DFT results

1. YSc2InN4 (I-4m2), under biaxial strain of +1% in the (001) plane: MACE-MPA-0+D3(BJ) (machine-learned potential) strain-induced change in total energy 2.933 meV atom⁻¹, mean biaxial stress (tension positive) 3.717 GPa